Simulation summary

According to r2SCAN meta-GGA, Li3La2NpS6 (#12) has a sizes of spin moments (with spin-orbit coupling, Np) of 3.46 μB.
At the r²SCAN+U level, Sr3MnSnO7 (#107) shows a sizes of spin moments (with spin-orbit coupling, Mn) of 2.58 μB.
According to r2SCAN meta-GGA, VIrPt2 (Ama2) has a sizes of spin moments (with spin-orbit coupling, V) of 0.81 μB.
According to r2SCAN meta-GGA, UPdSb2 (#129) has a sizes of spin moments (with spin-orbit coupling, U) of 2.27 μB.
At the r²SCAN+U+rVV10 level, Tl3In3CrBr8 (C2/m) shows a sizes of spin moments (with spin-orbit coupling, Cr) of 3.60 μB.
According to r²SCAN+U, PuVF6 (#2) has a sizes of spin moments (with spin-orbit coupling, Pu) of 4.24 μB, a sizes of spin moments (with spin-orbit coupling, V) of 1.55 μB and a net spin moment (with spin-orbit coupling) of 6.86 μB per formula unit.
At the r2SCAN meta-GGA level, AgCrNpO6 (#163) shows a sizes of spin moments (with spin-orbit coupling, Ag) of 0.29 μB, a sizes of spin moments (with spin-orbit coupling, Cr) of 1.48 μB, a sizes of spin moments (with spin-orbit coupling, Np) of 1.00 μB and a net spin moment (with spin-orbit coupling) of 1.95 μB per formula unit.
At the r²SCAN+U level, GaWMoO6 (Pc) shows a sizes of spin moments (with spin-orbit coupling, W) of 0.45 μB and a sizes of spin moments (with spin-orbit coupling, Mo) of 1.11 μB.
At the r2SCAN meta-GGA level, LiAgNp2O2Te2 (P-4m2) shows a sizes of spin moments (with spin-orbit coupling, Np) of 3.22 μB.
According to r²SCAN+rVV10, MnSbO2At (#11) has a sizes of spin moments (with spin-orbit coupling, Mn) of 4.03 μB.
According to r²SCAN+rVV10, Cs3Sc2NpSe6 (#12) has a sizes of spin moments (with spin-orbit coupling, Np) of 3.55 μB.
According to r2SCAN meta-GGA, Na3Np2ZrS6 (#12) has a sizes of spin moments (with spin-orbit coupling, Np) of 3.50 μB and a sizes of spin moments (with spin-orbit coupling, Zr) of 0.40 μB.
At the r2SCAN meta-GGA level, Co2NiPt (#51) shows a sizes of spin moments (with spin-orbit coupling, Co) of 2.05 μB, a sizes of spin moments (with spin-orbit coupling, Ni) of 0.79 μB, a sizes of spin moments (with spin-orbit coupling, Pt) of 0.37 μB and a net spin moment (with spin-orbit coupling) of 4.95 μB per formula unit.
According to r²SCAN+rVV10, SrAuVTe3 (P21/m) has a sizes of spin moments (with spin-orbit coupling, V) of 2.31 μB and a net spin moment (with spin-orbit coupling) of 2.16 μB per formula unit.
According to r²SCAN+rVV10, Na2Ag2NpTe4 (#12) has a sizes of spin moments (with spin-orbit coupling, Np) of 3.17 μB.
At the r2SCAN meta-GGA level, NaSrCmWO6 (#216) shows a sizes of spin moments (with spin-orbit coupling, Cm) of 6.61 μB.